compound	space group	case	functional	remark	result
Ba6Nb5S17	P1	-	DFT-r2SCAN	-	cell volume per atom 25.2 Å³/atom
(010)-oriented CuGeAsTe surface	Pca21	-	r²SCAN+rVV10	-	ionisation energy 4.47 eV
Ba6Zn2Ga	Fmmm	-	r²SCAN+rVV10	-	shear modulus of elasticity 10 GPa; Young's modulus 24 GPa
SmBi3O4Cl4	Pmm2	-	derived from HSE06, and from the study of self-trapping (r²SCAN+rVV10, with the carrier's self-interaction removed), with any spin-orbit correction	4f levels left out	calculated E_g (incl. any SOC shift) − STH level depth 2.56 eV
(101)-oriented PuPd2Si2 surface	I4/mmm	-	DFT-r2SCAN	-	work function 2.82 eV
CaO3	Aea2	-	DFT-HSE06	-	calculated lowest direct bandgap 4.79 eV; crystal density 2.99 g/cc; signed distance to the hull of all other phases (positive above) 107 meV atom⁻¹
Bi3SbSe6	P21/m	-	r²SCAN+D4	-	calculated bandgap energy 0.91 eV
Li2PdO3	C2/m	-	G0W0 with the Bethe-Salpeter equation (from r²SCAN)	-	lowest direct exciton energy (G0W0+BSE) 2.44 eV
Ag2HgSiSeS3	Cm	vanadium-for-Si substitution	r²SCAN, against HSE06's band edges	-	donor depth below E_c 0.70 eV; defect acceptor level above the valence band edge 1.20 eV; ionisation energy of the defect's deepest level with respect to the closer band edge 0.64 eV
CdSb2	I4122	-	r²SCAN+rVV10	-	crystal density 6.27 g/cc; signed distance to the hull of all other phases (positive above) 20 meV atom⁻¹; cohesive energy of the solid 2.34 eV atom⁻¹
(100)-oriented zircon-type LuVO4 surface	-	-	r²SCAN+rVV10	-	semilocal EA 4.79 eV; semilocal IP 8.11 eV
Li3Nb6O11	P-3m1	-	DFT-r2SCAN	-	shear modulus of elasticity 66 GPa; Young's modulus 168 GPa